DFT results

We ran r2SCAN on an ordinary Si–Si bond with 2 extra H atoms near the interface of Si4O5N2 with Si(001) (distance from interface 2 into the amorphous Si4O5N2: 0.1 Å) (remark: one site in one model; a lower state of another sort isn't counted; not checked against measurements) and found that its binding energy (positive if bound) relative to 2 separate atoms of interstitial H 5.5 Å into the Si (Fermi level at the VBM of Si) is 1.29 eV, its binding energy (positive if bound) relative to 2 separate atoms of interstitial H 5.5 Å into the Si (Fermi level at mid-gap of Si) is 2.05 eV and its binding energy (positive if bound) relative to 2 separate atoms of interstitial H 5.5 Å into the Si (Fermi level at the CBM of Si) is 2.19 eV.
We ran HSE06 ΔSCF on r2SCAN geometries on an In atom (neighbours O at 2.07, 2.11, 2.12, 2.22 and 2.52 Å; nearest metal Zn at 3.02 Å; 3.57 Å from the defect) at an O vacancy (charge +2; the missing O was bonded to 3 In and 1 Zn; nearest metals In at 2.1 Å, In at 2.4 Å, In at 2.7 Å, Zn at 2.8 Å and Zn at 3.4 Å) in amorphous In-Ga-Zn-O (In:Ga:Zn = 2:1:3) (remark: not checked against measurements; a learned potential made the glass; includes a lasting rearrangement of the glass; without the cell's charged background, about 0.2 eV higher per unit of positive charge) and found that its indium 3d core-level binding energy minus its mean value in the film without defects is 0.48 eV.
When the band of the O-H stretch of weakly hydrogen-bonded OH bonded to Ga and In (one mode per cell) at the reacting site after the step O-H* + Si2Cl6 → O-Si(SiCl3)Cl2* + HCl (SiCl3 = trichlorosilyl) on amorphous InGaZnO4 with a surface OH density of 6.9 nm⁻² (cell area 1.2 nm²) is calculated with PBEsol (remark: such values missed their lab check in r2SCAN+rVV10; one small patch, and a learned potential made the glass; the product may have lower forms), the harmonic normal-mode frequency is 3535 cm-1.
We ran r2SCAN on HSE06 geometries on the Zn_Al–Zn_Al complex in corundum (aluminum(III) oxide) (charge -1, spin 1/2, about C1 symmetry, nucleus: O with 3 Al at 1.83 to 1.96 Å and 1 Zn at 2.14 Å, 2.48 Å from the atom with the most spin) (remark: HSE06, which gave the structure, may spread the hole too far) and found that its ¹⁷O CQ is 1.92 MHz and its spin density integrated over the atom's Voronoi cell is 0.124 electrons.
We ran HSE06 on r2SCAN geometries on an In atom (bonded to 5 O; to 6 O without the defect; 2.65 Å from the defect) at an O vacancy (charge 0; the missing O was bonded to 3 In; nearest metals In at 1.5 Å, In at 1.9 Å, In at 2.7 Å, In at 2.8 Å and Zn at 2.9 Å) in amorphous InZnO_x (In/Zn = 5/1) (remark: such values missed their lab check, which had only other elements; a learned potential made the glass; the sign means little, as η is near 1) and found that its nuclear quadrupole interaction constant C_Q(¹¹⁵In) is 264 MHz.
We ran r2SCAN+rVV10 on the Au_2 cluster supported on bare rutile TiO2(110) (most favorable lying-down configuration) (remark: depends on the slab's thickness) and found that its smallest Au-Au separation within the cluster is 2.50 Å, its shortest adsorbate–O(surface) distance is 2.24 Å, its Bader net charge on the supported cluster (positive = electron-deficient) is 0.11 e, its ms of the cluster (Hirshfeld, net) is 0.0 μ_B and its binding energy of the cluster to the surface, relative to the free cluster in the same frozen geometry (positive if bound) is 2.19 eV.
We ran HSE06 ΔSCF on r2SCAN+rVV10 geometries on a surface Zn atom (bonded to 4 O; 1.1 Å below the adsorbate-free surface's top heavy atom) beside the adsorbed product of the step AlMe2* → AlMe* + Me* (earlier: AlMe3 monomer dissociates at its bond to Me) on bare wurtzite ZnO(10-10) surface (adsorbate coverage of 0.75 per nm²) (remark: its lab check passed, but had no case like this; its calibration, in a metal, may not carry over; the product may have lower forms) and found that its Zn 2p3/2 binding energy (referenced to the vacuum level of the adsorbate-free surface, calibrated to one measured line) is 1026.53 eV.
When interstitial H in the SiO2/Ge(001) interface region (1.0 Å inside a-SiO2 from interface 2, O coordination number 1 (q = +1) and 1 (q = -1)) is calculated with TASK (remark: one site in one model; the H stays a proton, with its electrons on the stack's own atoms; the same calculation in HSE06 missed its lab check), the trap energy ET − EV for the +1/0 transition, referenced to the Ge valence band is 0.13 eV.